Computed values

At the r2SCAN+rVV10 level, Cl-saturated Si(111) (one Cl bonded to each top Si atom) after 5.2 Cl per nm² has been adsorbed (surface unit cell of 1.15 nm²) (remark: a rebuilt layer, which a real surface needn't reach; from a provisional projection) shows a pre-modification mean ICOHP of the Si-Si back bonds that survive, at surface Si that becomes bonded to 1 added Cl of -5.51 eV and a final-state average ICOHP of the unbroken back bonds to Si of surface Si atoms having 1 added Cl neighbours of -5.47 eV. At the r2SCAN+rVV10 level, originally adsorbate-free NiSi(010) (space group setting Pnma, shortest cell edge b) after an uptake of 10.6 Cl atoms/nm² (surface unit cell of 1.13 nm²) (remark: a rebuilt layer, which a real surface needn't reach; from a provisional projection; the starting surface has a lower form) shows a ⟨ICOHP⟩ of intact Ni–Si back bonds, before modification, surface Ni sites taking up 1 added Cl of -2.14 eV and a bond-averaged ICOHP for intact back bonds from surface Ni with 1 added Cl to neighboring Si, after modification of -2.63 eV. At the r2SCAN+rVV10 level, HF-adsorbed α-quartz SiO2(0001) (3.5 molecules/nm², initially bare with Si–O–Si termination) (surface unit cell of 1.44 nm²) (remark: a rebuilt layer, which a real surface needn't reach; from a provisional projection) shows a mean pre-modification ICOHP of the unbroken back bonds to Si for a lifted surface O atom that binds 1 added H of -9.09 eV and an average ICOHP of the intact O–Si back bonds after modification for a lifted surface O atom bonded to 1 added H of -9.47 eV. According to r2SCAN+rVV10, initially bare β-Si3N4(10-10), after adsorbing 6.8 HF per nm² (1.32 nm² cell) (remark: a rebuilt layer, which a real surface needn't reach; from a provisional projection) has a ⟨ICOHP⟩ of intact N–Si back bonds, before modification, surface N sites taking up 1 added H of -10.08 eV and a bond-averaged ICOHP for intact back bonds from surface N with 1 added H to neighboring Si, after modification of -8.51 eV.